crystal, space group, functional, formation energy per atom [eV atom⁻¹]
LiMo2S4F, R-3m, r2SCAN+rVV10, -1.5